When MnZn12 (Im-3) is calculated with r2SCAN, the volume is 15 Å³ per atom. We ran HSE06 on TlPbBr3 (I4/mcm) and found that its volume is 39 Å³ per atom. When ScSb3Se4Te2 (Cm) (-2% uniaxial strain along [010]) is calculated with PET-OMat-S+D3(BJ) (machine-learned potential), the volume is 27 Å³ per atom. We ran HSE06+D3 on PS2 (C2/m) and found that its volume is 21 Å³ per atom. When YPt2Ge2 (P4/nmm) is calculated with PBEsol, the volume is 18 Å³ per atom. When TaWN2 (P-6m2) (-1.2% biaxial strain in the (0001) plane) is calculated with r2SCAN, the volume is 10 Å³ per atom. When MnAlSi (Pnma) is calculated with PBEsol, the volume is 12 Å³ per atom. We ran PBEsol on Sc6Al2O (Fm-3m) and found that its volume is 19 Å³ per atom.